β-Si3N4(0001) with 6.0 NH2 and 6.0 NH per nm², reaction N-H* + Si(OMe)4 → N-Si(OMe)3* + MeOH (first ligand exchange), 1.50 nm² cell / r2SCAN+rVV10 / final length of the Si-N bond formed in the reaction: 1.69 Å
gaseous Re(HCOO)Cl4 / r2SCAN-D4//ωB97X-D3(BJ) (remark: the singlet is spin-contaminated, so the true gap may be twice this; strong spin-orbit coupling is left out) / ΔEST (singlet minus triplet): 31.7 kJ mol⁻¹
ferroelectric orthorhombic HfO₂, defect pair of an O self-interstitial and an O self-interstitial (Oᵢ–Oᵢ), charge +1, spin 1/2, about C1 symmetry, nucleus: O with 1 O at 1.43 Å and 2 Hf at 2.07 to 2.11 Å, part of the defect, 2.54 Å from the atom with the most spin / r2SCAN on HSE06 geometries (remark: this charge is never the stable one; the electron may be partly the host's own; in a test radical the isotropic part was over 25% off the all-electron value) / ¹⁷O Fermi contact term: -4.09 MHz / A_dip(¹⁷O) (A∥ = A_iso + 2A_dip): -8.86 MHz
AuAl₂ (Fm-3m, no. 225), P interstitial migration, resting configuration: P substitutes for Au and expels it, in P2 gas at 1 bar, ideal dilute solution without compound formation / PBEsol + harmonic transition-state theory on rescaled r2SCAN geometries and vibrations (remark: not checked against measurements; the lowest interstitial has a host atom off its site, which may take a high barrier to reach; in the undisturbed crystal it would dissolve less, bind to vacancies more strongly and perhaps move faster; reaching this path from the most stable site may cost more) / log10 permeability in atoms/(m·s) at 100 °C: -2.0 / log10 permeability in atoms/(m·s) at 400 °C: 7.1 / log10 permeability in atoms/(m·s) at 800 °C: 11.4
TiSi₂ (Cmcm, no. 63), vacancy-mediated Zr diffusion, substituting for Ti, with an Ti vacancy partner, cell setting a < c < b / RPBE on r2SCAN geometries (remark: not checked against measurements) / solute–vacancy binding energy (positive = attractive): 0.05 eV
Sc,V co-doped antipolar orthorhombic Pbca ZrO₂ with 3.12% Sc and 3.12% V on the cation sites, zero stress, one Zr₃₀ScVO₆₄ special quasirandom structure (SQS) / LDA (remark: not checked against measurements) / min(apc, bpc, cpc): 4.971 Å / length of the middle pseudocubic axis: 5.020 Å / largest pseudocubic lattice parameter: 5.197 Å
amorphous In-Ga-Zn oxide (In:Ga:Zn = 1:4:1), O atom (of those within 4 Å) whose 1s level changes most at an O vacancy (charge 0) / r2SCAN with half a core hole (remark: such values missed their lab check; a learned potential made the glass; some sites may ionize in a larger cell; some sites include a lasting rearrangement of the glass) / O K-edge XANES onset-energy shift relative to the defect-free host at the same atom, averaged over the 8 sites coordinated by 3 Ga: -0.21 eV / avg. O K-edge XAS ΔE_onset (8 sites bonded to 1 In + 2 Ga, ref. same atom without defect): -0.28 eV / average defect-induced shift in the absorption onset of the O K edge, same atom with and without the defect, for the 3 absorbing sites bonded to 1 In, 1 Ga and 1 Zn: -0.42 eV / average shift in the center of gravity of the O K-edge absorption spectrum relative to the same atom without the defect (32 sites): -0.13 eV / shift in the centre of gravity of the O K-edge absorption with respect to the same atom in the absence of the defect, minimum across 32 sites: -0.69 eV / shift of the intensity-weighted mean energy of the oxygen K-edge absorption from the same atom's defect-free value, maximum over 32 sites: 0.33 eV
Ni (Fm-3m, no. 225), densely packed, square-faceted A step on the (111) facet, mean for Ni atoms coordinated by 9 atoms within 2.94 Å, non-reconstructed (223) vicinal with single-height steps separating terraces of width 9.9 Å / PBEsol / displacement Δz from the ideal bulk site along the outward normal of the vicinal surface: -0.03 Å / average change from bulk in the lengths of bonds to neighboring atoms: -0.6 % / occupied d-band center relative to the Fermi level: -1.82 eV / site-resolved magnetic moment: 0.68 μ_B
InGaZnO₄ (amorphous, quench rate = 270 K/ps), O atom (bonded to 1 In, 1 Ga and 1 Zn; to 2 In and 1 Ga without the defect; 2.22 Å from the defect) at an O vacancy with one H 4.6 Å away (charge +1; as H on metal; the missing O was bonded to 1 In and 3 Zn; the metals nearest to the vacant site are Zn at 1.9 Å, Zn at 2.3 Å, In at 2.6 Å, Zn at 2.9 Å and Ga at 3.2 Å) / r2SCAN (remark: not checked against measurements; a learned potential made the glass; includes a lasting rearrangement of the glass; without the cell's charged background, about 0.2 eV higher per unit of positive charge; with the core hole its sign may differ) / initial-state O 1s core-level binding energy shift relative to the O average in the defect-free film: -0.47 eV / defect-induced initial-state shift in the O 1s binding energy of the same atom: -0.69 eV
rutile SnO2 (P42/mnm), Zn on Sn's site, charge 0, spin 1, about C2v symmetry, nucleus: Sn with 6 O at 2.05 to 2.08 Å, 4.8 Å from the atom with the most spin, mean of 4 alike / DD-PBE0 on HSE06 geometries (remark: a lower, rearranged state exists; the isotropic part lacks core polarization) / isotropic ¹¹⁹Sn hyperfine coupling constant A_iso: 6.23 MHz / ¹¹⁹Sn dipolar hyperfine coupling T (A∥ = a_iso + 2T): -0.42 MHz
amorphous Ga-Zn-O with Ga:Zn = 1:5, O atom (bonded to 1 Ga and 2 Zn; 3.00 Å from the defect) at an O vacancy holding one H (charge -1; as H on metal; the missing O was bonded to 1 Ga and 3 Zn; nearest metals Zn at 1.6 Å, Zn at 2.2 Å, Zn at 2.2 Å, Ga at 2.3 Å and Zn at 3.3 Å) / r2SCAN (remark: not checked against measurements; a learned potential made the glass; it may ionize in a larger cell; metals trap two of the electrons, and in HSE06 such forms are almost never as stable as charge +1; without the cell's charged background, about 0.2 eV higher per unit of positive charge; with the core hole its sign may differ) / initial-state O 1s core-level binding energy shift relative to the O average in the defect-free film: -0.61 eV / defect-induced initial-state shift in the O 1s binding energy of the same atom: 0.25 eV
In-Ga-Zn oxide (amorphous, 1:3:6 metal atomic ratio), Zn atom (bonded to 4 O; 3.67 Å from the defect) at an O vacancy holding two H (charge 0; as two H on metals; the missing O was bonded to 4 Zn; nearest metals Zn at 1.8 Å, Zn at 2.1 Å, Zn at 2.4 Å, Zn at 2.8 Å and Ga at 3.4 Å) / LAK on r2SCAN geometries (remark: such values missed their lab check; a learned potential made the glass) / zinc-67 quadrupolar coupling C_Q: 27.9 MHz
HfZrO₄ (Pc, no. 7), defect pair of substitutional Al on the Zr site and substitutional Ta on the Hf site (Al_Zr–Ta_Hf), polar o-phase, (001) planes stacked Hf/Zr/Hf/Zr, q = 0 / r2SCAN (remark: such values missed their lab check) / O 1s EB(defective) − EB(pristine) in the initial-state picture for an atom 1.3 Å from the defect centre: -0.09 eV / O 1s EB(defective) − EB(pristine) in the initial-state picture for an atom 1.7 Å from the defect centre: -0.30 eV / O 1s EB(defective) − EB(pristine) in the initial-state picture for an atom 2.3 Å from the defect centre: 0.29 eV / O 1s EB(defective) − EB(pristine) in the initial-state picture for an atom 2.5 Å from the defect centre: -0.29 eV / O 1s binding energy shift from the defect-free crystal in the initial-state approximation, for one atom 2.6 Å from the defect centre (lower value of 2 site types at this distance): -0.41 eV / initial-state O 1s core-level binding energy shift relative to the pristine crystal for an atom 2.6 Å from the defect center (higher value of 2 inequivalent site types at that distance): 0.50 eV
α-cristobalite SiO2(101) with 4.9 single silanols per nm², band of the O-H stretch of OH bonded to Zr (one mode per cell) at the reacting site after the step Zr-O-H* + Hf(NMe2)4 → Zr-O-Hf(NMe2)3* + HNMe2 (earlier: ZrCl4 binds at O-H and loses Cl as HCl, then H2O replaces the grafted group's Cl with OH, releasing HCl (three times)), 1.6 nm² cell / rev-vdW-DF2 (remark: the product may have lower forms) / ⟨d⟩ of the stretching bonds: 0.969 Å
C (Fd-3m, no. 227), substitutional W atom (W_C), total magnetic moment 0 μB for q = -2 and 1 μB for q = -3 / DD-r2SCAN (remark: an unsure charge correction; such barriers missed their lab check, and real ones can be far lower) / classical electron-capture energy barrier from the crossing of the configuration-coordinate curves, initial charge -2: 0.02 eV / Marcus barrier height for electron trapping at the defect with charge -2: 0.01 eV
Se-doped InSb (F-43m, 9.0×10²⁰ cm⁻³, 6.25% of Sb sites substituted), ordered doping with neutral centers, lattice parameters constrained to undoped r2SCAN+rVV10 values, excluding spin-orbit coupling / TASK on r2SCAN geometries (remark: not checked against measurements) / doped-to-undoped band velocity ratio at the Fermi surface, corrected for supercell band folding: 0.94 / unfolded spectral weight at the Fermi level: 76 % / proportion of the band's wavefunction weight on Se sites at E = EF: 5.1 % / contribution of the replaced host atom to the band at the Fermi surface before doping: 3.3 %
Ti2AlN (P63/mmc), V on Al's site / RPBE on r2SCAN geometries / V site moment, m(V): 1.27 μ_B
Ta_4 cluster on the bare CoSi₂(111) surface, Si-Co-Si trilayer termination, energetically best mounded or standing shape / r2SCAN+rVV10 / minimum intra-cluster Ta-Ta bond length: 2.65 Å / d_min(Si_surf): 2.53 Å / overall charge state of the cluster from Bader charge analysis: 2.62 e / cluster-projected net spin moment, Hirshfeld scheme: 2.2 μ_B / cluster–support adhesion energy, E_adh (gas-phase cluster fixed in the adsorbed geometry as reference, positive for binding): 16.72 eV
MoSi₂(110) surface step CH₃OH(a) → CH₃O(a) + H(a) (tetragonal phase, Mo/Si-terminated) / rev-vdW-DF2 (remark: not checked against measurements) / reaction energy with each species adsorbed separately: -0.34 eV
a single Cr adatom on Ir(100) / PBEsol (remark: the same calculation in r2SCAN+rVV10 missed its lab check on metal adatoms; functionals disagree on its spin) / adatom binding energy relative to the free atom (negative = bound): -4.667 eV
Ba-doped antipolar orthorhombic Pbca ZrO₂ with 6.25% Ba on the cation sites and 3.12% charge-compensating O vacancies on the O sites, in-plane cell vectors of the polar phase's (111) plane scaled by 0% biaxial strain, own orientation of lowest energy, one special quasi-random Zr₃₀Ba₂O₆₂ cell / r2SCAN (remark: not checked against measurements) / energy relative to the polar o-phase (Pca2_1) film: -18.8 meV per formula unit
vitreous Si₄O₅N₂, one H2O molecule, at one cell's bottleneck, in a ring of 7 Si, 3 N and 4 O atoms, centred 2.07 Å from the nearest atom of the undisturbed glass, closest contact H to O 1.73 Å / r2SCAN+rVV10 (remark: not checked against measurements; a learned potential made the glass; for the intact gas, which may also react with the glass; a lower path may be missing) / percolation barrier for permeation through the glass, measured from the free gas: 0.93 eV / diffusion barrier (highest point on the lowest-barrier path through the glass, relative to the lowest-energy site): 1.63 eV / ZPE correction to the activation energy of permeation: 0.13 eV
solid LiF (Fm-3m), etch reaction LiF(s) + N2H4(g) → LiF(N2H4)(g) / ωB97M-V//r2SCAN+rVV10 (remark: only r2SCAN+rVV10 has a lab check's verdict) / total reaction energy per atom removed: 1.92 eV
a bilayer of MoSiGeN4 (N-Si-N-Mo-N-Ge-N from the bottom) in AbBcBbA CbBaBbC stacking, sites lettered from the bottom, anions in capitals / HSE06-D3(BJ) on r2SCAN+rVV10 geometries (remark: not checked against measurements; sensitive to the layer spacing, which this method didn't relax) / energy of this stacking minus that of AbBcBbA BaAcAaB stacking: 58.80 meV per unit cell
Si–O bond cleavage in SiH₂(GeH₃)-OH (a cluster model of SiGe) by F⁻ in aqueous solution, 1 M etchant, 3 more waters treated explicitly, associative channel / PBE0-D3(BJ)/SMD//B3LYP-D4 (remark: this method missed its lab check; no saddle was found, so a constrained structure stands in for it) / relative Gibbs energy of TS1 (Si-F formation, 25 °C, separated reactants taken as zero): 49.4 kJ mol⁻¹ / ΔG(separated reactants → TS2) for Si–O bond cleavage with transfer of hydrogen at 25 °C: 82.0 kJ mol⁻¹
AlN, defect pair of substitutional S on the N site and substitutional Si on the Al site (S_N–Si_Al), charge +1, spin 1/2, about Cs symmetry, nucleus: S with 3 Al at 2.23 to 2.27 Å and 1 Si at 2.30 Å, part of the defect, 2.3 Å from the atom with the most spin / HSE06 / ³³S nuclear quadrupole coupling constant: -4.08 MHz / asymmetry parameter η: 0.07 / spin-up minus spin-down electron count in the atom's Voronoi cell: 0.006 electrons / PAW-sphere p spin population of the atom: 0.001 electrons / Nd↑ − Nd↓ in the atom's PAW sphere: 0.001 electrons
monoclinic Ga₂O₃, defect pair of substitutional Ge on the Ga site and substitutional Mg on the Ga site (Ge_Ga–Mg_Ga), charge +1, spin 1/2, on the Ga site with 4 O at a mean 1.84 Å and the Ga site with 6 O at a mean 2.00 Å, about C1 symmetry, nucleus: Ge with 4 O at 1.73 to 1.77 Å, part of the defect, 3.71 Å from the atom with the most spin / HSE06 (remark: the isotropic part lacks core polarization) / principal HFCC A(⁷³Ge), smallest in magnitude: 0.16 MHz / ⁷³Ge principal hyperfine coupling constant of intermediate magnitude: 0.30 MHz / ⁷³Ge principal hyperfine coupling constant (largest in magnitude): 0.30 MHz
the reaction AlClI3* → AlI3* + Cl* on Al-terminated NiAl(100) / optB88-vdW//rev-vdW-DF2 (remark: the same calculation in rev-vdW-DF2 missed its lab check; an adsorbate has partly split) / activation energy from the adsorbed reactant: 0.19 eV
the transition state of the gas-phase reaction Hf(MeCp)2(CH3)2 + SiH(NH2)3 → HfH(MeCp)2(CH3) + Si(CH3)(NH2)3, singlet path; second reactant: a molecular model of a hydride on nitride; surface modeled: silicon nitride / ωB97X-D3(BJ) / forming Si–C bond length: 1.96 Å / MBO(Si···C) for the bond being formed: 0.94
reaction Rh(cod)(Cp)* → Rh(cod)* + (Cp)* on Rh(211) precovered with 11.2 H per nm², 1.78 nm² cell, cod: 1,5-cyclooctadiene / harmonic transition-state theory on optB88-vdW//rev-vdW-DF2 (remark: the same calculation in rev-vdW-DF2 missed its lab check on clean surfaces' barriers; the barrier may be too high, as the path starts above the reactants' lowest state; may be too fast, as any rise to the separated fragments isn't counted) / log10(reaction probability per collision from the gas) at 300 °C, site blocking by the layer ignored: 0.0
P diffusion along the (21-31) twin boundary in hcp Ru / r2SCAN (remark: this method missed its lab check) / ΔE_seg (reference: most stable solute site in bulk Ru, negative = segregation favored): -2.00 eV
wurtzite GaN (P63mc), Mn on Ga's site next to interstitial N, charge +1, spin 2, about Cs symmetry, nucleus: N with 1 N at 1.27 Å, 1 Mn at 1.83 Å and 1 Ga at 1.89 Å, part of the defect, 1.83 Å from the atom with the most spin / PBEsol on HSE06 geometries (remark: a state with opposed spins is lower; not HSE06's ground state) / ¹⁴N isotropic hyperfine coupling constant: 2.38 MHz / nitrogen-14 anisotropic hyperfine parameter (A∥ − a)/2: 4.33 MHz / ¹⁴N quadrupole coupling constant e²qQ/h: -1.55 MHz / spin-up minus spin-down electron count in the atom's Voronoi cell: 0.319 electrons